{"formula": "Ge–Ge bond breaking in GeH2(OH)–GeH3 by neutral HF accompanied by H3O⁺ in aqueous medium, a molecular model of germanium", "case": "with 3 extra waters treated explicitly, 1 mol L⁻¹ preassembled etchant, direct pathway involving no adduct", "xc": "ωB97M-V/C-PCM//B3LYP-D4", "remark": "this method missed its lab check", "ΔG(separated reactants → reactant complex) at 25 °C [kJ mol⁻¹]": 24.4, "G(TS) − G(separated reactants) at 25 °C for forming Ge-F, breaking Ge-Ge and transferring 3 H [kJ mol⁻¹]": 177.8, "relative free energy of the product complex (PC) at 25 °C, with the sum of the isolated reactants set to zero [kJ mol⁻¹]": 1.8}
{"formula": "layered hexagonal (held flat) Zn0.67Mg0.33O with La on 8.33% of the cation sites and compensating vacancies on 4.17% of the cation sites", "case": "stress-free, one quasi-random Zn26Mg16La4O48 cell", "xc": "HSE06 on r2SCAN+rVV10 geometries", "remark": "not checked against measurements", "valence band offset relative to the wurtzite phase (anion-aligned) [eV]": 0.35, "CBM relative to wurtzite CBM (aligned at the anions) [eV]": 0.04}
{"formula": "diamond-cubic germanium", "sg": "Fd-3m", "case": "Ga–vacancy defect pair (Ga_Ge–V_Ge), at the measured lattice, charge 0, spin 1/2, about Cs symmetry, nucleus: Ge with 4 Ge at 2.45 to 2.47 Å, 4.15 Å from the atom with the most spin", "xc": "DD-PBE0 on HSE06 geometries", "remark": "sensitive to the k-mesh", "net spin within the atom's Voronoi cell [electrons]": 0.032}
{"formula": "bilayer of PtSSe (S-Pt-Se from the bottom) on PtSSe (Se-Pt-S from the bottom) midway between AcB CbA and AcB AcB stacking", "case": "site order: bottom to top, uppercase = anion", "xc": "optB86b-vdW", "remark": "not checked against measurements; sensitive to the choice of valence shells", "ΔE relative to AcB CbA stacking [meV per unit cell]": -0.13, "spacing of the atomic planes bounding the van der Waals gap [Å]": 2.893}
{"formula": "formation of Ru(SiH2ClO)ClF4 from RuOF4 and SiH2Cl2 via gas-phase addition", "xc": "r2SCAN-D4//ωB97X-D3(BJ)", "remark": "not checked against measurements; spin-contaminated; a species has a lower, rearranged form", "ΔH_rxn at 298 K [kJ mol⁻¹]": -5.5}
{"formula": "oxygen vacancy near the Si2N2O/Si(001) interface", "case": "0.3 Å from interface 1 in a-Si2N2O, coordinated by 2 Si", "xc": "r2SCAN meta-GGA", "remark": "one site in one model; includes a wider rearrangement of the stack; the carrier is trapped on other atoms nearby; not converged with the cell's size; the same calculation in HSE06 missed its lab check", "effective correlation energy U (negative for negative-U behavior), charge state +1 [eV]": -0.23}
{"formula": "rutile stannic oxide", "case": "Al–Ta defect pair (Al_Sn–Ta_Sn), ground-state structure at each charge state q", "xc": "HSEsol", "remark": "not checked against measurements", "lowest principal value of the force dipole tensor at defect charge q = 0 (positive when it dilates the crystal) [eV]": -18.8, "intermediate eigenvalue of the elastic dipole tensor in charge state 0 (positive for lattice expansion) [eV]": -13.9, "maximum eigenvalue of the elastic dipole tensor Pij for q = 0 (positive = expansive) [eV]": -9.9}
{"formula": "amorphous InGaZnO_x (In/Ga/Zn molar ratio 2/3/1)", "case": "Ga atom (bonded to 4 O; 3.95 Å from the defect) at an O vacancy (charge +2; the missing O was bonded to 2 Ga and 1 Zn; nearest metals Ga at 2.0 Å, Zn at 2.1 Å, Zn at 2.7 Å, Ga at 3.2 Å and Ga at 3.2 Å)", "xc": "HSE06 on r2SCAN geometries", "remark": "such values missed their lab check; a learned potential made the glass; includes a lasting rearrangement of the glass", "gallium-71 quadrupolar coupling C_Q [MHz]": -17.9}
{"formula": "the reaction Ru(CH2CHCH2)2(cod)* + O* → Ru(CH2CHCH2)(CH2CCH2)(cod)* + OH* on Ru(0001) precovered with 7.5 O per nm²", "case": "1.59 nm² cell, cod: 1,5-cyclooctadiene", "xc": "rev-vdW-DF2", "transition-state C–H bond length for the bond being broken [Å]": 1.58, "length of the forming H-O bond in the transition state [Å]": 1.11, "imaginary frequency of the transition state (magnitude, rigid slab) [cm^-1]": 594, "net adsorbate charge at the transition state from Bader analysis [e]": -0.40, "zero-point energy contribution to the forward activation barrier [eV]": -0.17}
{"formula": "2H-WSe2 (P63/mmc) doped on the Se site to Cl/(Cl + Se) = 6.25% (2.0×10²¹ cm⁻³)", "case": "layered bulk crystal, periodic neutral dopants, pristine r2SCAN+rVV10 cell, no SOC", "xc": "r2SCAN on r2SCAN+rVV10 geometries", "remark": "not checked against measurements; the mass is rough, as the band is strongly mixed", "zone-folding-corrected Fermi velocity ratio vF(doped)/vF(undoped band)": 0.88}
{"formula": "fluorinated In2O3(111) surface of the bixbyite phase at a F coverage of 3.4 nm⁻²", "case": "ligand transfer F* + AlCl(CH3)2 → CH3* + AlFCl(CH3), which hands CH3 to a top In atom (originally bonded to 3 O and 3 F; already with 2 CH3 in place of as many F; already 2.7 Å from its original site), surface unit cell of 1.78 nm²", "xc": "HSE06-D3(BJ)//r2SCAN+rVV10", "remark": "not checked against measurements; the reagent may bind far more strongly at the surface's O", "E_ads before reaction (negative = bound) [eV]": -2.66}
{"formula": "CuAu-I ordered InGaAs2", "sg": "P-4m2", "case": "Si–Zn defect pair (Si_In–Zn_Ga), In and Ga in alternate (001) planes (the real alloy is mostly random), charge 0, atom: Zn with 4 As at 2.46 to 2.54 Å, part of the defect", "xc": "r2SCAN meta-GGA", "ground-state q_Bader(Zn) [e]": 0.58}
{"formula": "cubic yttrium(III) oxide", "sg": "Ia-3", "case": "N–vacancy defect pair (N_O–V_Y), charge state 0, S = 1, Y site with 6 O neighbors at 2.28 Å on average, approximate C1 symmetry", "xc": "HSE06 hybrid DFT", "remark": "such values missed their lab check; not corrected for spin contamination", "spin-spin contribution to the zero-field splitting D [MHz]": 37698, "absolute value of the rhombic ZFS parameter E (spin-spin part) [MHz]": 211}
{"formula": "vapor-phase conversion of HfH3(CH3O) and AlH3 into HfH4 and AlH2(CH3O) by exchange of ligands", "xc": "transition-state theory with Eckart tunneling on CCSD(T)//ωB97X-D3(BJ)", "remark": "not checked against measurements; in ωB97M-V at 300 °C it's limited by the products' separation, so only an upper bound; overstated, as the saddle lies below the reactants; the pair may be trapped as a complex; its basis overbinds saddles with such heavy atoms, so the barrier is probably too low", "base-10 logarithm of the limiting high-pressure rate constant k∞ in cm³ molecule⁻¹ s⁻¹ at 100 °C": -22.5, "base-10 logarithm of the limiting high-pressure rate constant k∞ in cm³ molecule⁻¹ s⁻¹ at 200 °C": -19.7, "base-10 logarithm of the limiting high-pressure rate constant k∞ in cm³ molecule⁻¹ s⁻¹ at 300 °C": -17.8, "base-10 logarithm of the limiting high-pressure rate constant k∞ in cm³ molecule⁻¹ s⁻¹ at 400 °C": -16.5}
{"formula": "aqueous-phase Sn–O bond cleavage of Sn(OH)3–OIn(OH)2(H2O) by the OH⁻ anion (IGZO/ITO-type cluster model of an oxide of In, Ga, Zn or Sn)", "case": "hydrolysis reaction, 3 additional explicit waters, etchant concentration 1 mol/L", "xc": "ωB97M-V/SMD//B3LYP-D4", "remark": "this method missed its lab check; the metal has fewer neighbors than in many solids, so may react far more easily than its film; the metal may hold too few waters; ωB97M-V's barriers on metals are below measured ones; forms with a further bridge, which can be much lower, were left out", "Gibbs energy of activation at 25 °C taken as the largest increase from the reactants or any preceding minimum [kJ mol⁻¹]": 50.7, "log10 of the Eyring rate constant per bond (s⁻¹) at 25 °C and 1 M etchant": 3.9}
{"formula": "6-cation-layer CeO2(100) slab (fluorite, Fm-3m) in vacuum", "case": "surface peroxide formed by adding 1 O to each face of the 29 Å² cell", "xc": "HSE06 on r2SCAN+rVV10 geometries", "remark": "not checked against measurements; the k-mesh can miss a band edge", "average ionization potential of the two surfaces [eV]": 7.65, "electron affinity referenced to the mean vacuum level of the two surfaces [eV]": 5.16, "calculated VBM–CBM gap (counting any surface states) [eV]": 2.5}
{"formula": "Zn4SeS3", "sg": "P-43m", "case": "Nb atom occupying a Zn lattice site, alloy with ordered site occupancies", "xc": "r2SCAN meta-GGA", "remark": "the spin is unsure", "local magnetic moment on the Nb atom in charge state 0, within its PAW sphere [Bohr magnetons]": 1.87}
{"formula": "interstitial H in amorphous In-Ga-O with an In/Ga atomic ratio of 1/2", "case": "180-atom cell, configuration 7", "xc": "DD-PBE0", "remark": "a learned potential made the glass; not checked against measurements", "CTL (+1/-1) depth from the CBM, most stable site at each charge [eV]": -0.13}
{"formula": "cyclic CH2CH2CH2CH2CH2CH2CH2CH2 adsorbed on the Ir(100) surface", "xc": "rev-vdW-DF2", "ΔE_ZPE,ads [eV]": -0.1, "net charge of the adsorbed species by Bader analysis [e]": 0.12, "adsorbate-induced work function change, one adsorbate per 1.19 nm² [eV]": -0.90, "highest harmonic vibrational frequency of the adsorbate [cm^-1]": 2964}
{"formula": "an extra Co atom in amorphous Al2SiO5", "case": "charge +1, Fermi level at mid-gap, mean over cells' lowest sites", "xc": "DD-PBE0 on r2SCAN geometries", "remark": "not checked against measurements; a learned potential made the glass", "E_sol vs. isolated Co atom [eV]": -2.71}
{"formula": "gaseous SiCl3(hfac)", "case": "name: trichloro(hexafluoroacetylacetonato)silane", "xc": "G0W0@ωB97X-D3(BJ)//ωB97X-D3(BJ)", "vertical ionization energy from occupied level 7 (counted from the HOMO, degenerate levels as one) [eV]": 13.2, "vertical ionization energy from occupied level 8 (counted from the HOMO, degenerate levels as one) [eV]": 13.4, "vertical ionization energy from occupied level 9 (counted from the HOMO, degenerate levels as one) [eV]": 13.6, "vertical ionization energy from occupied level 10 (counted from the HOMO, degenerate levels as one) [eV]": 14.7, "vertical ionization energy from occupied level 11 (counted from the HOMO, degenerate levels as one) [eV]": 15.0, "vertical ionization energy from occupied level 12 (counted from the HOMO, degenerate levels as one) [eV]": 15.5}
{"formula": "a single Cu adatom on W(110) with Zn in a quarter of its top layer", "xc": "transition-state theory on RPBE", "remark": "not checked against measurements; the added element's arrangement is assumed; the prefactor is assumed, and may be tenfold off", "single-path rate of place exchange between adatom and surface atom at 25 °C [s⁻¹]": 59, "single-path rate of place exchange between adatom and surface atom at 100 °C [s⁻¹]": 12000, "single-path rate of place exchange between adatom and surface atom at 250 °C [s⁻¹]": 5.7e+06, "single-path rate of place exchange between adatom and surface atom at 400 °C [s⁻¹]": 1.8e+08}
{"formula": "OH adsorbed on GaN(10-10), with one F on each top Ga and one H on each top N", "case": "coverage 1.01 per nm², intact", "xc": "RPBE-D3//r2SCAN+rVV10", "remark": "not checked against measurements; a bond of the surface opens", "electronic adsorption energy ΔE_ads, exothermic negative [eV]": -0.46}
{"formula": "quartz (silicon dioxide)", "sg": "P3221", "case": "C–Zr defect pair (C_O–Zr_Si), charge +1, spin 1/2, about C1 symmetry, nucleus: O with 1 Si at 1.61 Å and 1 Zr at 1.93 Å, 2.8 Å from the atom with the most spin", "xc": "PBEsol on HSE06 geometries", "remark": "a lower, rearranged state exists", "isotropic part of the ¹⁷O hyperfine tensor [MHz]": -6.18, "¹⁷O dipolar hyperfine coupling T (A∥ = a_iso + 2T) [MHz]": -5.88, "¹⁷O quadrupolar coupling constant CQ [MHz]": -2.67, "net spin within the atom's Voronoi cell [electrons]": 0.043}
{"formula": "one H atom on free-standing monolayer h-BN with a four-atom hole (one N and its three neighbours) whose 6 rim atoms each carry one H", "case": "as landed", "xc": "HSE06-D3(BJ) on r2SCAN+rVV10 geometries", "total magnetic moment μ_tot (spin contribution) [Bohr magnetons]": 1, "calculated Γ–Γ electronic gap with 74 membrane atoms per supercell [eV]": 3.78}
{"formula": "baddeleyite-type hafnium dioxide", "case": "Ca–vacancy defect pair (Ca_Hf–V_O), O site, CN = 3 (Hf), d_avg = 2.08 Å, M = 0 μB (q = +2), 1 μB (q = +1), metastable at q = +2", "xc": "HISS", "remark": "may be a broken-symmetry spin state; one charge is never the lowest (negative U); the host also self-traps holes; from an extrapolated curve; such barriers missed their lab check, and real ones can be far lower", "classical h⁺ capture barrier (CCD curve crossing, q_initial = +1) [eV]": 0.07, "Marcus barrier for hole capture in charge state +1 [eV]": 0.07}
{"formula": "amorphous InGaZnO_x (In/Ga/Zn molar ratio 2/1/3)", "case": "Ga atom (neighbours O at 1.81, 1.88, 2.14 and 2.14 Å; H at 1.65 Å; nearest metal Zn at 2.94 Å; 1.65 Å from the defect) at an O vacancy holding one H (charge +1; as H on metal; the missing O was bonded to 2 In, 1 Ga and 1 Zn; nearest metals Ga at 1.7 Å, In at 2.2 Å, In at 2.5 Å, Zn at 2.5 Å and Ga at 3.2 Å)", "xc": "r2SCAN ΔSCF", "remark": "not checked against measurements; a learned potential made the glass; without the cell's charged background, about 0.2 eV higher per unit of positive charge", "ΔBE(Ga 2p) relative to the Ga mean in the defect-free film [eV]": 0.20}
{"formula": "TaB2", "sg": "P6/mmm", "case": "C trapped at a vacancy of B, C next to 3 B, including the vacancy's formation, C taken from diamond, removed B referred to the pure element", "xc": "r2SCAN meta-GGA", "remark": "not checked against measurements; the real crystal is probably full of vacancies, unlike this ideal one", "energy of solution ΔE_sol (ZPE not included) [eV]": 2.80}
{"formula": "m-zirconium oxide", "case": "Cl–H defect pair (Cl_O–H_i), charge -1, spin 1/2, on the O site with 3 Zr at a mean 2.09 Å, about C1 symmetry, nucleus: Zr with 6 O at 2.12 to 2.30 Å and 1 Cl at 2.47 Å, with the most spin", "xc": "r2SCAN on HSE06 geometries", "remark": "hardly checked against measurements for such a metal; the orbital term is left out, and may be large; the isotropic part lacks core polarization; in a test radical the isotropic part was over 25% off the all-electron value", "⁹¹Zr dipolar hyperfine term T (A∥ = a_iso + 2T) [MHz]": 8.93}
{"formula": "Al8SbAs7", "sg": "F-43m", "case": "Cr on Al's site, an ordered alloy, on the 16e site with 3 As + 1 Sb neighbours at a mean 2.49 Å", "xc": "HSE06 hybrid DFT", "remark": "less sure for a partly filled d or f shell; this method missed its lab check", "E(0/+) - E_VBM [eV]": 0.17, "E_CBM - E(0/+) [eV]": 1.49, "E(-/0) - E_VBM [eV]": 0.93, "E_CBM - E(-/0) [eV]": 0.73}
{"formula": "gas-phase abstraction from SiH(CH3)3 by CF3 to form Si(CH3)3 and CHF3", "xc": "ωB97X-D3(BJ)", "ΔS‡(298 K, 1 bar) relative to separated reactants on the doublet surface [J/(mol K)]": -137.5, "change in zero-point energy on going from the free reactants to the doublet transition state [kJ mol⁻¹]": -8.0}
{"formula": "the reaction CH3C* → CH2C* + H* on Rh(100)", "xc": "harmonic transition-state theory on optB88-vdW//rev-vdW-DF2", "remark": "the same calculation in rev-vdW-DF2 missed its lab check on barriers", "log₁₀ of the forward rate constant kf (s⁻¹) at 200 °C": 5.5, "log₁₀ of the forward rate constant kf (s⁻¹) at 300 °C": 6.7, "log₁₀ of the forward rate constant kf (s⁻¹) at 400 °C": 7.6, "log10 kb (s⁻¹ per site, unit coverages) at 300 °C": 7.9}